ordered CuIn0.5Ga0.5SeTe in C2
functional: PBEsol
modulus of rigidity (Hill average): 23.88 GPa
modulus of elasticity (Hill average): 63.20 GPa
Hill-averaged Poisson ratio: 0.323
longitudinal wave velocity of the polycrystalline aggregate: 3.933 km s⁻¹
polycrystalline transverse sound velocity: 2.010 km s⁻¹
θD from elastic constants: 227.9 K

Mg5ZnSTe5 in P3m1
functional: PBEsol
θD from elastic constants: 196.9 K

Y4Al5Zn in Amm2, under uniaxial strain of +1% in the [100] direction
functional: HSEsol
D(E) averaged from about 0.2 eV below to about 0.2 eV above EF: 0.610 states/eV per atom
total energy per atom referenced to zero strain: 0.861 meV per atom
uniaxial stress σ (positive in tension): 1.349 GPa

Mg4Pd3Cu in Pmmm
functional: HSE12s
D(E) averaged from about 0.4 eV below to about 0.4 eV above EF: 0.296 states/eV per atom

BaMgAg2Al in I-4m2
functional: MACE-MPA-0 (machine-learned potential)
remark: without LO-TO splitting
highest optical phonon frequency at Γ: 210 cm⁻¹

MnHg3Se4 in P-43m, (111)-plane biaxial strain: +0.5%
functional: PBEsol
calculated VBM–CBM gap: 0.00 eV

SnPt3S8 in C2/m, (100)-plane biaxial strain: +1.2%
functional: rev-vdW-DF2
calculated VBM–CBM gap: 0.34 eV

ordered CaNbSn0.5Ge0.5 in Cmcm, uniaxially strained by +1% along [010], zero transverse strain
functional: r2SCAN
D(E) averaged from about 0.4 eV below to about 0.4 eV above EF: 0.609 states/eV per atom
total energy per atom referenced to zero strain: 0.684 meV per atom
uniaxial stress σ (positive in tension): 0.917 GPa

SiGe5O12 in Cm, at 4.5 GPa
functional: GW (G₀W₀@HSE06)
calculated VBM–CBM gap: 7.18 eV

Hf2NbSe2Te4 in P3m1, (0001)-plane biaxial strain: +4.5%
functional: MN12-SX
D(E) averaged from about 0.2 eV below to about 0.2 eV above EF: 0.205 states/eV per atom

MgSc2HfN4 in P2/m
functional: SOGGA
D(E) averaged from about 0.2 eV below to about 0.2 eV above EF: 0.043 states/eV per atom

CH8N4O4Te in P-1
functional: r2SCAN+D3(BJ)
mass density: 2.670 g/cm3
mean distance to the closest neighbouring atom: 1.239 angstrom
cell parameter a: 6.797 angstrom
unit cell dimension b: 7.057 angstrom
c-axis length: 7.850 angstrom
mean bond length between the Te site and its 4 nearest neighbours: 1.822 angstrom